| compound | space group | system | method | result |
|---|---|---|---|---|
| Cu1 Ni1 Rh4 | P3m1, no. 156 | - | DFT (LDA) | DOS near EF (about ±0.2 eV) 1.569 states/eV per atom; spin polarization near EF -6.59 %; max. atomic spin moment ms 0.655 Bohr magnetons |
| Au1 Ta4 | Fmmm, no. 69 | (001)-plane biaxial strain: +1.6% | MS-B86bl | DOS near EF (about ±0.2 eV) 0.925 states/eV per atom |